{"compound": "ordered W0.5Mo0.5N", "space_group": "P3m1, No. 156", "method": "PET-OMat-S (machine-learned potential)", "B0 [GPa]": 368}